DFT-HSE06 predicts that an Ge-for-Ga substitution at a Ga dangling bond with three N back-bonds near the interface of SiO2 on polar GaN surfaces (0.6 Å into the GaN from interface 1, the Ga face, (0001), of GaN against SiO2) (remark: one site in one model; a hybrid's energy for a metal is a doubtful reference; not checked against measurements) has a passivation reaction energy (negative if exothermic) exchanging atoms with Ge and α-Ga (Fermi level at mid-gap of GaN) of 1.24 eV.